Simulation summary

* Hf2ZnIn (P4/mmm): SCAN (remark: doubtful: it includes the strain energy of another functional's geometry) E_form -0.28 eV atom⁻¹
* Y6AlGaSe4 (C2/m), +1.5% biaxial strain in the (001) plane, other dimensions held: DFT (PBEsol) (remark: without LO-TO splitting) ω_max(Γ) 288 cm-1